First-principles data

α-cristobalite SiO2 (P41212), V substituting for Si, 1 in 8 | DD-PBE0 | theoretical widest gap near the Fermi level 6.997 eV | theoretical gap between filled and empty levels 6.997 eV | net spin moment of the cell 1 μB | largest spin moment on one atom 0.816 μB; vs measured: undoped SiO2 (phase not stated): band gap = 9.0 eV (indirect)
ordered In0.8Al0.2N (Cm, #8) | DFT-PBEsol | shear modulus (Hill average) 61.95 GPa | Young's modulus (Hill average) 162.8 GPa | Poisson's ratio (Hill average) 0.314 | Vickers hardness (empirical estimate) 9.354 GPa | longitudinal speed of sound in a polycrystal 5.958 km/s | transverse speed of sound in a polycrystal 3.100 km/s
Au2Ca3Zn9 (C2/m, #12), neutral vacancy on the calcium sublattice (V_Ca) (next to 2 Au and 14 Zn), relative to the pure elements, supercell of 28 atoms | DFT (r2SCAN) | formation energy 2.58 eV
Cl5Cs3Mn (I4/mcm, #140) | LMBJ | largest spin moment on one atom 4.399 μB
GaRuScZr (P4mm, #99), neutral zirconium-on-gallium antisite (Zr_Ga), relative to the pure elements, supercell of 32 atoms | DFT (r2SCAN) | formation energy 1.86 eV
Ag2I4Mg (I-42m, #121) | GFN1-xTB (tight binding) | elastic Debye temperature 111.5 K
RuB (P-6m2), Mg substituting for Ru, 1 in 18 | DFT (r2SCAN) | substitution energy 2.45 eV
Hf6PtSn (Pm-3, #200), neutral hafnium-on-platinum antisite (Hf_Pt), relative to the pure elements, supercell of 32 atoms | optB88-vdW (remark: doubtful: it includes the strain energy of another functional's geometry) | formation energy 3.38 eV
Ag2HgOSe3Si (Cm, #8) | hybrid DFT (HSE06) | theoretical band gap 1.14 eV
IrRuScTa (F-43m, #216), tantalum-site zirconium (Zr_Ta), 1 in every 8 substituted | DFT-PBEsol | density of states within about 0.4 eV of the Fermi level 0.787 states/eV per atom
Mo6VW5 (Immm, #71) | DFT-PBEsol (remark: without LO-TO splitting) | highest zone-center phonon 265 cm⁻¹
MoS8Ta2W (P3m1, #156) | r2SCAN+rVV10 | density of states within about 0.4 eV of the Fermi level 0.317 states/eV per atom